First-principles data

* AgLiNb₂O₆ (space group #146), in the NaLiNb₂O₆ lattice: PBE (remark: doubtful) harmonic average of the effective mass of holes over crystal directions 1.934 m₀